DFT results

[r2SCAN+rVV10] NiF2(110), reaction Ni(HCOO)2* → Ni vacancy + Ni(HCOO)2(g) at a top Ni atom (originally bonded to 5 F), 1.20 nm² cell (remark: not checked against measurements; another spin state is close in energy): E_des of the etch product = 6.01 eV
[hybrid DFT (HSE06)] ferroelectric orthorhombic hafnia, N-on-O substitution complexed with a Sr-on-Hf substitution (NO–SrHf), charge 0, spin 1/2, on the O site with 3 Hf at a mean 2.10 Å, about C1 symmetry, nucleus: Hf with 7 O at 1.99 to 2.66 Å and 1 N at 2.17 Å, 2.17 Å from the atom with the most spin (remark: the electron may be partly the host's own; the isotropic part lacks core polarization): ¹⁷⁷Hf principal hyperfine coupling constant (smallest in magnitude) = -13.9 MHz, ¹⁷⁷Hf principal hyperfine coupling constant (middle by magnitude) = -16.1 MHz, ¹⁷⁷Hf A-tensor eigenvalue of largest magnitude = -17.4 MHz
[rev-vdW-DF2] Sn in place of one Si atom 5.0 Å below the Ni/Si-terminated NiSi(010) surface, axes b < a < c (remark: this method missed its lab check on pure metals): E_sub (Sn replacing Si, solid α-Sn and solid Si references) = 1.31 eV
[HSE06 on r2SCAN geometries] amorphous In-Ga-Zn-O (In:Ga:Zn = 1:4:1), Zn atom (with a share of the trapped electrons; neighbours O at 1.89, 1.95 and 2.09 Å; nearest metal In at 2.61 Å; 3.49 Å from the defect) at interstitial H (charge -1; as a hydroxyl; nearest metals Ga at 2.3 Å, Ga at 2.5 Å, Ga at 2.5 Å, Ga at 2.9 Å and In at 3.3 Å) (remark: such values missed their lab check; a learned potential made the glass; metals trap two of the electrons, and in HSE06 such forms are almost never as stable as charge +1; includes a lasting rearrangement of the glass): ⁶⁷Zn NQCC (C_Q) = 24.8 MHz, EFG tensor asymmetry = 0.36